Simulation summary

Task: estimate the r²SCAN+D3(BJ) result for PtSeSO8 (Cm) ((010)-plane biaxial strain: +0.8%).
Answer: frequency of the lowest Γ-point optical mode (negative values denote imaginary frequencies) 75.25 cm-1

Q: What does r²SCAN give for lithium thallium chloride (LiTlCl2) (Cmcm) ((010)-plane biaxial strain: -1.5%)?
A: The volume is 25.3 Å³ per atom.

Task: estimate the r²SCAN result for the Ir-Ga compound IrGa2 (Immm) (using the IrAl2 cell parameters).
Answer: mean nearest-neighbor separation 2.622 Å and average Ga-site bond length (12 nearest neighbors) 2.716 Å

Task: estimate the M08-SO result for RaSrBr4 (R-3m).
Answer: theoretical electronic band gap 6.33 eV